DFT-r2SCAN gives the (11-1) facet of MoMnC (space group P21/c) a surface energy of 2.2 J/m2. DFT-r2SCAN predicts that the (100) facet of LiBa3RuNb4O15 (space group P-1) has a surface energy of 0.8 J/m2.